Compound & Case & Method & Remark & Fermi contact coupling A$_{iso}$ of ¹⁷O [MHz] & ¹⁷O HFC tensor principal value of least magnitude [MHz] & ¹⁷O HFC tensor principal value of intermediate magnitude [MHz] & ¹⁷O hyperfine coupling A$_{zz}$ (largest-magnitude principal value) [MHz] \\
\hline
InGaZnO$_4$ (amorphous, quench rate = 270 K/ps) & O atom (neighbours Ga at 1.87 Å (which has 4 O), Zn at 1.94 Å (3 O), In at 2.11 Å (4 O); 2.48 Å from the defect) at an O vacancy holding one H (charge 0; as H on metal; the missing O was bonded to 2 In and 2 Zn; nearest metals Zn at 1.7 Å, Zn at 1.7 Å, In at 2.7 Å, Ga at 3.0 Å and In at 3.2 Å) & LAK on r2SCAN geometries & not checked against measurements; a learned potential made the glass; the structure isn't a minimum in HSE06; it may ionize in a larger cell; this form is never the stable one in HSE06 & -52.1 & -40.4 & -40.6 & -75.4 \\